LDA+SOC gives RhCu3 [I4/mmm] a density of states within about 0.2 eV of the Fermi level of 0.649 states/eV per atom.
MS2 gives Ba3Sr [Fm-3m] a density of states within about 0.2 eV of the Fermi level of 1.523 states/eV per atom and a mean Fermi velocity of 2.464 10⁵ m/s.
LDA predicts that D03 Mg3Y [Fm-3m] (remark: doubtful: the k-mesh, or the interpolation on it, may be too coarse) has a density of states within about 0.2 eV of the Fermi level of 0.459 states/eV per atom and a mean Fermi velocity of 6.307 10⁵ m/s.
TM gives Hf2GeN [P63/mmc] a density of states within about 0.2 eV of the Fermi level of 0.344 states/eV per atom.
r2SCAN predicts that MnIr3 [Pm-3m] has a density of states within about 0.2 eV of the Fermi level of 1.069 states/eV per atom, a mean Fermi velocity of 3.422 10⁵ m/s, a spin polarisation near the Fermi level of 63.40 % and a largest spin moment on one atom of 3.304 μB.
HSE06 gives Sc4Cu3 [R-3m] (with the lattice vectors of Sc4Ir3) a density of states within about 0.2 eV of the Fermi level of 0.674 states/eV per atom.
PBEsol+SOC predicts that NbMoSi2C4 [P3m1] (4 GPa) has a density of states within about 0.2 eV of the Fermi level of 0.468 states/eV per atom.
HSE06 gives VRuRhPt [Pmmm] a density of states within about 0.2 eV of the Fermi level of 0.363 states/eV per atom and a mean Fermi velocity of 6.571 10⁵ m/s.
optPBE-vdW gives TiMo5 [Cmmm] a density of states within about 0.2 eV of the Fermi level of 0.603 states/eV per atom.
vdW-DF2 gives Li2MgSnTe4 [P2/m] a density of states within about 0.2 eV of the Fermi level of 0.752 states/eV per atom.
HSE06 gives HfTe2 [P63mc] (on the lattice of TiTe2) a density of states within about 0.2 eV of the Fermi level of 0.259 states/eV per atom.
OFR2 gives Hf4CuGeN2 [P-6m2] a density of states within about 0.2 eV of the Fermi level of 0.340 states/eV per atom.
HSE06+D3(BJ) gives WNbS4 [P-6m2] a density of states within about 0.2 eV of the Fermi level of 0.335 states/eV per atom.
N12 predicts that Sr2Ga3Al [Cm] has a density of states within about 0.2 eV of the Fermi level of 0.297 states/eV per atom.
WC gives Nb2Si [P-62m] a density of states within about 0.2 eV of the Fermi level of 0.935 states/eV per atom.
r2SCAN gives CeAu2Al [Fm-3m] (with the lattice vectors of CeAu2In) a density of states within about 0.2 eV of the Fermi level of 0.739 states/eV per atom, a spin polarisation near the Fermi level of 27.83 % and a largest spin moment on one atom of 0.916 μB.
rMS-RPBEl predicts that PtTe5 [P2/m] (+1.12% [010]/[100] shear strain) has a density of states within about 0.2 eV of the Fermi level of 0.272 states/eV per atom, an energy relative to the unstrained cell of 0.363 meV/atom and a shear stress of 0.366 GPa.
HSE06 gives TiIrGe [P-6m2] (+1.5% strain along the [0001] axis, no transverse cell relaxation) a density of states within about 0.2 eV of the Fermi level of 0.550 states/eV per atom, a mean Fermi velocity of 5.110 10⁵ m/s, an energy relative to the unstrained cell of 3.334 meV/atom and a uniaxial stress, positive in tension of 4.953 GPa.
PBEsol predicts that TiNbRu3Ga [Amm2] (uniaxial strain ε = +3% along [001]) has a density of states within about 0.2 eV of the Fermi level of 0.206 states/eV per atom, an energy relative to the unstrained cell of 10.53 meV/atom and a uniaxial stress, positive in tension of 7.826 GPa.
AM05 predicts that SrZn4 [I4/mmm] has a density of states within about 0.2 eV of the Fermi level of 0.369 states/eV per atom.
PBEsol gives CaScZn4 [Pmmm] a density of states within about 0.2 eV of the Fermi level of 0.572 states/eV per atom, a shear modulus (Hill average) of 39.85 GPa, a Young's modulus (Hill average) of 99.06 GPa, a Poisson's ratio (Hill average) of 0.243, a longitudinal speed of sound in a polycrystal of 4.727 km/s and a transverse speed of sound in a polycrystal of 2.754 km/s.
LDA predicts that Ca2AuAl7 [P4mm] has a density of states within about 0.2 eV of the Fermi level of 0.229 states/eV per atom.
M06-SX gives CsCl-type IrAl ((110) in-plane biaxial strain of +2.25%, no out-of-plane cell relaxation) a density of states within about 0.2 eV of the Fermi level of 0.136 states/eV per atom, an energy relative to the unstrained cell of 22.82 meV/atom and a mean in-plane stress, positive in tension of 12.08 GPa.
SOGGA predicts that Sr2Mn4PbGe3 [Amm2] has a density of states within about 0.2 eV of the Fermi level of 0.501 states/eV per atom, a spin polarisation near the Fermi level of -9.05 % and a largest spin moment on one atom of 2.204 μB.